First-principles data

r²SCAN ΔSCF on r²SCAN+rVV10 geometries gives a C atom (in a molecule with no bond to the surface; bonded to 2 H, O and C; one of 2 alike) of intact adsorbed ethylene glycol on α-cristobalite SiO2(101) with 4.9 single silanols per nm² (coverage 0.61 per nm²) (remark: its lab check passed, but had no case like this) a C 1s binding energy (referenced to the vacuum level of the adsorbate-free surface, calibrated to one measured line) of 292.55 eV. RPBE ΔSCF on r²SCAN+rVV10 geometries predicts that a C atom (bonded to 3 H and C; one of 4 alike) of intact adsorbed SiH2(NEt2)2 on pristine Mo(110) (coverage 0.65 per nm²) (remark: its lab check passed, but had no case like this; at best metastable, as a reacted form is lower) has a C 1s binding energy (referenced to the Fermi level, calibrated to one measured line) of 284.76 eV. HSE06 ΔSCF on r²SCAN+rVV10 geometries gives a C atom (in C12H10Co2O6; bonded to 3 C and Co) of reacted dicobalt hexacarbonyl tert-butylacetylene (rearranged) on bare, unpassivated (-111) surface of the monoclinic polymorph of HfO2 (coverage 0.76 per nm²) (remark: its lab check passed, but had no case like this; other products may be lower; less sure, as electrons probably drifted into a level that the hole pulls down) a C 1s binding energy (referenced to the vacuum level of the adsorbate-free surface, calibrated to one measured line) of 290.45 eV. PBEsol ΔSCF on r²SCAN+rVV10 geometries predicts that a C atom (in a molecule with no bond to the surface; bonded to 3 H and C) of intact adsorbed EtCOOH on β-Si3N4(0001) slab terminated by 6.0 NH2 and 6.0 NH per square nanometer of surface (coverage 0.67 per nm²) (remark: its lab check passed, but had no case like this) has a C 1s binding energy (referenced to the vacuum level of the adsorbate-free surface, calibrated to one measured line) of 289.18 eV. HSE06 ΔSCF on r²SCAN+rVV10 geometries predicts that a C atom (bonded to H, O and 2 C) of intact adsorbed AlMe2(OiPr) on clean anatase TiO2(101) surface (coverage 0.86 per nm²) (remark: its lab check passed, but had no case like this) has a C 1s binding energy (referenced to the vacuum level of the adsorbate-free surface, calibrated to one measured line) of 291.63 eV. PBEsol ΔSCF on r²SCAN+rVV10 geometries predicts that a C atom (in C8H13Pt; bonded to 3 H and Pt; C-Pt 2.02 Å) of the adsorbed product of the step Pt(MeCp)Me3 → Pt(MeCp)Me2* + Me* on bare Rh(111) (coverage 1.01 per nm²) (remark: its lab check passed, but had no case like this; the product may have lower forms) has a C 1s binding energy (referenced to the Fermi level, calibrated to one measured line) of 283.31 eV. r²SCAN ΔSCF on r²SCAN+rVV10 geometries predicts that a C atom (bonded to H and 2 C; C-C 1.38 to 1.48 Å) of intact adsorbed Pt(MeCp)Me3 on p(2×2) asymmetric-dimer reconstruction of clean Ge(100) (coverage 0.78 per nm²) (remark: its lab check passed, but had no case like this; partly dissociated, with a bond stretched by over 18%; at best metastable, as a reacted form is lower; less sure, as electrons probably drifted into a level that the hole pulls down) has a C 1s binding energy (referenced to the vacuum level of the adsorbate-free surface, calibrated to one measured line) of 289.17 eV. PBEsol ΔSCF on r²SCAN+rVV10 geometries gives a C atom (in C6H18N3Ti; bonded to 3 H and N; one of 2 alike) of the adsorbed product of the step N-Ti(NEtMe)3* + NH3 → N-Ti(NH2)(NEtMe)2* + HNEtMe (earlier: Ti(NEtMe)4 binds at N-H and loses NEtMe as HNEtMe) on TiN(111) with a full NH adlayer extending the nitrogen sublattice (coverage 1.08 per nm²) (remark: its lab check passed, but had no case like this; an idealized termination; the product may have lower forms; the hole is probably overscreened in this small cell) a C 1s binding energy (referenced to the Fermi level, calibrated to one measured line) of 285.80 eV. r²SCAN ΔSCF on r²SCAN+rVV10 geometries gives a surface C atom (bonded to H and 3 Si; level with the adsorbate-free surface's top heavy atom) beside reacted H2O (split into OH (on Si) and H (on C)) on bare 4H-SiC(11-20) (coverage 0.93 per nm²) (remark: other products may be lower) a C 1s binding energy (referenced to the vacuum level of the adsorbate-free surface, calibrated to one measured line) of 288.77 eV, a binding energy offset of the carbon 1s photoemission peak from the substrate's own peak of 0.96 eV, an initial-state term of ΔEB(C 1s) relative to the substrate line of 0.70 eV and a relaxation contribution to the C 1s chemical shift with respect to the substrate peak of 0.26 eV. RPBE ΔSCF on r²SCAN+rVV10 geometries predicts that a C atom (bonded to 3 C and N; C-C 1.52 to 1.53 Å, C-N 1.53 Å) of intact adsorbed SiH2(NHtBu)2 on clean NiSi(010) surface (indexed in Pnma with b as the shortest axis) (coverage 0.44 per nm²) (remark: its lab check passed, but had no case like this; the thin slab distorts; the surface is metastable, as it has a lower form) has a C 1s binding energy (referenced to the Fermi level, calibrated to one measured line) of 286.63 eV. r²SCAN ΔSCF on r²SCAN+rVV10 geometries gives a C atom (in C4H12N2Si; bonded to 3 H and N; one of 4 alike) of reacted SiH2(NMe2)2 (split into C4H12N2Si (on Ir) and 2 × H (on Ir)) on pristine Ir(111) (coverage 0.98 per nm²) (remark: its lab check passed, but had no case like this; other products may be lower; the hole is probably overscreened in this small cell; a charge-transfer final state, so the main line may lie higher) a C 1s binding energy (referenced to the Fermi level, calibrated to one measured line) of 285.70 eV. RPBE ΔSCF on r²SCAN+rVV10 geometries predicts that a C atom (in C6O5W; bonded to O and W; C-O 1.18 Å, C-W 1.99 Å; one of 3 alike) of reacted W(CO)6 (split into C6O5W (on Si and Ti) and O (on Si and Ti)) on bare C54-TiSi2(001) (coverage 0.64 per nm²) (remark: its lab check passed, but had no case like this; the thin slab distorts; the surface is metastable, as it has a lower form; other products may be lower) has a C 1s binding energy (referenced to the Fermi level, calibrated to one measured line) of 285.80 eV. HSE06 ΔSCF on r²SCAN+rVV10 geometries gives a C atom (bonded to 3 H and O; one of 4 alike) of intact adsorbed Ti(OMe)4 on bare α-Al2O3(0001) (coverage 0.73 per nm²) (remark: its lab check passed, but had no case like this) a C 1s binding energy (referenced to the vacuum level of the adsorbate-free surface, calibrated to one measured line) of 291.77 eV. r²SCAN ΔSCF on r²SCAN+rVV10 geometries predicts that a C atom (in C5HF6O2; bonded to O and 2 C; one of 2 alike) of reacted hexafluoroacetylacetone (enol) (split into C5HF6O2 (on In) and H (on O)) on hydroxylated (111)-oriented slab of bixbyite In2O3 with 3.4 bridged OH groups per nm² (coverage 0.56 per nm²) (remark: its lab check passed, but had no case like this; other products may be lower; less sure, as electrons probably drifted into a level that the hole pulls down) has a C 1s binding energy (referenced to the vacuum level of the adsorbate-free surface, calibrated to one measured line) of 291.79 eV. PBEsol ΔSCF on r²SCAN+rVV10 geometries gives a C atom (bonded to 3 H and N; one of 8 alike) of intact adsorbed Hf(NMe2)4 on bare InP (110) substrate (coverage 0.68 per nm²) (remark: its lab check passed, but had no case like this) a C 1s binding energy (referenced to the vacuum level of the adsorbate-free surface, calibrated to one measured line) of 290.33 eV. r²SCAN ΔSCF on r²SCAN+rVV10 geometries gives a C atom (in CH3Zn; bonded to 3 H and Zn) of the adsorbed product of the step O-H* + ZnMe2 → O-ZnMe* + CH4 on hydroxyl-terminated wurtzite ZnO(0001) with bridging OH at a surface density of 5.6 nm⁻² (coverage 0.92 per nm²) (remark: its lab check passed, but had no case like this; the slab has an unscreened polarization field; the slab's own field lowers the top's lines by roughly 0.2 eV against the substrate's; the product may have lower forms) a C 1s binding energy (referenced to the vacuum level of the adsorbate-free surface, calibrated to one measured line) of 287.11 eV. HSE06 ΔSCF on r²SCAN+rVV10 geometries gives a C atom (bonded to 3 H and Ga; one of 3 alike) of intact adsorbed GaMe3 on bare GaN (10-10) substrate (coverage 1.01 per nm²) (remark: its lab check passed, but had no case like this; at best metastable, as a reacted form is lower) a C 1s binding energy (referenced to the vacuum level of the adsorbate-free surface, calibrated to one measured line) of 287.98 eV. HSE06 ΔSCF on r²SCAN+rVV10 geometries predicts that a C atom (in C4H13HfN2O; bonded to 3 H and N; one of 4 alike) of the adsorbed product of the step O-Hf(NMe2)3* + H2O → O-Hf(NMe2)2(OH)* + HNMe2 (earlier: Hf(NMe2)4 binds at O-H and loses NMe2 as HNMe2) on La2O3(0001) (hexagonal, hydroxylated, 10.0 OH/nm²) (coverage 0.83 per nm²) (remark: its lab check passed, but had no case like this; one of several forms of this termination; the surface is metastable, as it has a lower form; the product may have lower forms; a little less sure, as it converged slowly) has a C 1s binding energy (referenced to the vacuum level of the adsorbate-free surface, calibrated to one measured line) of 288.99 eV. r²SCAN ΔSCF on r²SCAN+rVV10 geometries predicts that a C atom (in C2H6Ga; bonded to 3 H and Ga; one of 2 alike) of reacted GaMe3 (split into C2H6BrGa (with Br from the slab, with no bond to the surface) and CH3 (on Si)) on Si(100)-(2×1), with one Br on each dimer atom (coverage 0.85 per nm²) (remark: its lab check passed, but had no case like this; other products may be lower) has a C 1s binding energy (referenced to the vacuum level of the adsorbate-free surface, calibrated to one measured line) of 289.06 eV. r²SCAN ΔSCF on r²SCAN+rVV10 geometries predicts that a C atom (in C2H5Zn; bonded to 2 H, C and Zn) of reacted ZnEt2 (split into C2H5Zn (on Ru) and C2H5 (on Ru)) on Ru(0001)-p(2×2)-O (θ = 1/4, hcp sites) (coverage 0.57 per nm²) (remark: its lab check passed, but had no case like this; other products may be lower) has a C 1s binding energy (referenced to the Fermi level, calibrated to one measured line) of 283.07 eV. r²SCAN ΔSCF on r²SCAN+rVV10 geometries predicts that a C atom (bonded to O and 2 C, and to Cu of the surface; C-O 1.32 Å, C-C 1.39 to 1.52 Å, C-surface Cu 2.28 Å) of intact adsorbed hexafluoroacetylacetone (enol) on pristine Cu(100) (coverage 0.99 per nm²) (remark: its lab check passed, but had no case like this) has a C 1s binding energy (referenced to the Fermi level, calibrated to one measured line) of 285.73 eV. HSE06 ΔSCF on r²SCAN+rVV10 geometries gives a C atom (in C5H16NSi, which has no bond to the surface; bonded to 3 H and Si; C-Si 1.85 Å; one of 2 alike) of reacted SiMe3(NMe2) (turned into C5H16NSi (with H from the slab, with no bond to the surface)) on GaAs(100)-(2×2), ending in As dimers with one H each (coverage 0.78 per nm²) (remark: its lab check passed, but had no case like this; other products may be lower) a C 1s binding energy (referenced to the vacuum level of the adsorbate-free surface, calibrated to one measured line) of 289.83 eV. HSE06 ΔSCF on r²SCAN+rVV10 geometries predicts that a C atom (bonded to H and 2 C, and to Zr of the surface; one of 3 alike) of intact adsorbed MgCp2 on bare, unpassivated (-111) surface of the monoclinic polymorph of ZrO2 (coverage 0.75 per nm²) (remark: its lab check passed, but had no case like this; partly dissociated, with a bond stretched by over 18%) has a C 1s binding energy (referenced to the vacuum level of the adsorbate-free surface, calibrated to one measured line) of 289.00 eV. PBEsol ΔSCF on r²SCAN+rVV10 geometries predicts that a C atom (in C8H21N2Si; bonded to 3 H and C, and to Cu of the surface) of reacted SiH2(NHtBu)2 (split into C8H21N2Si (on Cu and O) and OH (with O from the slab, with no bond to the surface)) on bare Cu2O (111) substrate (coverage 0.81 per nm²) (remark: its lab check passed, but had no case like this; another termination may be more stable; the surface is metastable, as it has a lower form; includes a rearrangement of the slab; other products may be lower) has a C 1s binding energy (referenced to the vacuum level of the adsorbate-free surface, calibrated to one measured line) of 290.00 eV. r²SCAN ΔSCF on r²SCAN+rVV10 geometries gives a C atom (in C8H13Pt; bonded to H, 2 C and Pt) of reacted Pt(MeCp)Me3 (split into C8H13Pt (on Ge and Si) and CH3 (on Si)) on clean Si0.5Ge0.5(100)-p(2×2) with buckled dimers (coverage 0.82 per nm²) (remark: its lab check passed, but had no case like this; one random arrangement of the alloy; other products may be lower; less sure, as electrons probably drifted into a level that the hole pulls down) a C 1s binding energy (referenced to the vacuum level of the adsorbate-free surface, calibrated to one measured line) of 289.28 eV. r²SCAN ΔSCF on r²SCAN+rVV10 geometries predicts that a C atom (in C14H17Ru; bonded to H and 2 C, and to 2 Ta of the surface) of reacted Ru(EtCp)2 (split into C14H17Ru (on Ta) and H (on Ta)) on pristine Ta(110) (coverage 0.81 per nm²) (remark: its lab check passed, but had no case like this; other products may be lower) has a C 1s binding energy (referenced to the Fermi level, calibrated to one measured line) of 284.33 eV.